Computed values

cubic La$_{2}$O$_{3}$ (No. 206), Pb substituting for La ($\mathrm{Pb_{La}}$), site 8a, first coordination shell 6 × O, average site–O distance 2.45 Å
functional: r2SCAN with HSE06 band edges
remark: spin-orbit coupling matters here, and is left out; r2SCAN misplaces the host's 4f levels; a charge may not be stable; the host's gap may be too narrow; this method missed its lab check
transition level ε(1-/2-) measured from the VBM: 4.49 eV
transition level ε(1-/2-) measured down from the CBM: 0.43 eV
transition level ε(2-/3-) measured from the VBM: 4.60 eV
transition level ε(2-/3-) measured down from the CBM: 0.33 eV